Calculations on TiO2 (titanium oxide) (I4/mmm) with r²SCAN (remark: without LO-TO splitting) yield a highest optical phonon frequency at Γ of 1007 cm-1. In experiments on TiO2 (rutile, P42/mnm), the highest zone-centre phonon is 826 cm⁻¹ (single crystal, B2g mode). Calculations on AgCd2InS4 (silver cadmium indium sulfide) (I-42m) (-3% (001) biaxial strain) with DD-r²SCANH yield a calculated minimum direct band gap of 2.131 eV.